First-principles data

| Formula | Symmetry | System | Functional | Remark | Result |
|---|---|---|---|---|---|
| pyrochlore Hg₂Ru₂O₇ | - | - | r2SCAN | - | O₂ release energy 1.41 eV per molecule; mass loss as O₂ in the first decomposition step 2.2 % |
| monoclinic Bi₄W₂TeO₁₅ | C2/c | species: O2, start: crystal | r2SCANh | the crystal is unstable | O₂ release energy 1.20 eV per molecule |
| cubic Nd₃AcCu₄O₁₂ | Im3̄ | - | r2SCAN | the crystal is unstable | O₂ release energy -1.64 eV per molecule |
| rhombohedral Cs₂CoTe₃O₁₂ | R3̄m | - | r2SCAN+U | - | O₂ release energy 0.66 eV per molecule; mass loss as O₂ in the first decomposition step 2.4 % |
| triclinic MgW₄O₁₂ | P1 | - | r2SCAN+U | the crystal is unstable | O₂ release energy 4.55 eV per molecule |
| cubic KWO₃ | Pm3̄m | species: O2 | r2SCAN | - | O₂ release energy 6.72 eV per molecule; mass loss as O₂ in the first decomposition step 5.9 % |
| orthorhombic K₂₄Ir₈O₃₃ | Fmm2 | - | r2SCAN | the crystal is unstable | O₂ release energy 0.74 eV per molecule |
| triclinic Cs₉K₃Mn₂W₄O₂₄ | P1 | - | r2SCAN+U | the crystal is unstable | O₂ release energy -0.41 eV per molecule |
| monoclinic Hg₄Ti₆Ta₄O₂₅ | C2 | - | r2SCAN+U | the crystal is unstable | O₂ release energy 1.43 eV per molecule |
| triclinic Al₅O₆(AsO₄) | P1 | species: O2 | r2SCAN | - | O₂ release energy 3.10 eV per molecule; mass loss as O₂ in the first decomposition step 4.3 % |
| tetragonal Tl₁₂Ru₁₂O₄₁ | I4̄m2 | - | r2SCAN | - | O₂ release energy 0.75 eV per molecule; mass loss as O₂ in the first decomposition step 0.2 % |
| triclinic KNaBa₄Ir₂O₁₂ | P1̄ | - | r2SCAN | the crystal is unstable | O₂ release energy -1.12 eV per molecule |
| Tl8Ru8O27 | P-4m2 | - | r2SCAN | - | O₂ release energy 1.89 eV per molecule; mass loss as O₂ in the first decomposition step 0.2 % |
| monoclinic K₂Os₂O₉ | P2₁ | - | r2SCAN | - | O₂ release energy 0.50 eV per molecule; mass loss as O₂ in the first decomposition step 2.7 % |
| triclinic CrPa₂O₈ | P1̄ | - | r2SCAN | - | O₂ release energy 0.02 eV per molecule; mass loss as O₂ in the first decomposition step 1.5 % |
| rhombohedral Tl₄RhRu₃O₁₄ | R3̄m | - | r2SCAN | - | O₂ release energy 2.01 eV per molecule; mass loss as O₂ in the first decomposition step 1.2 % |
| triclinic WAs₂O₇ | P1 | - | r2SCAN+U | the crystal is unstable | O₂ release energy 2.05 eV per molecule |
| Lu2Co(SeO4)2(TeO3)2 | P-1 | - | r2SCAN+U | the crystal is unstable | O₂ release energy -2.73 eV per molecule |
| cubic Ni₃V₂O₈ | P4₃32 | species: O2 | HSE06 | - | O₂ release energy 3.65 eV per molecule; mass loss as O₂ in the first decomposition step 6.6 % |
| Ti2TaO6 | C2/m | - | r2SCAN+U | the crystal is unstable | O₂ release energy 5.33 eV per molecule |
| hexagonal Sr₂ZnNiO₅ | P6̄2m | - | r2SCAN+U | the crystal is unstable | O₂ release energy -4.32 eV per molecule |
| monoclinic Ca₂NiIrO₆ | P2₁/c | - | r2SCAN+U | - | O₂ release energy 1.67 eV per molecule; mass loss as O₂ in the first decomposition step 1.9 % |
| SrLaCuTiO6 | P2/c | - | r2SCAN | the crystal is unstable | O₂ release energy 0.91 eV per molecule |
| orthorhombic NaCu₂Ta₄O₁₂ | Immm | species: O2, start: crystal | r2SCAN | the crystal is unstable | O₂ release energy 2.16 eV per molecule |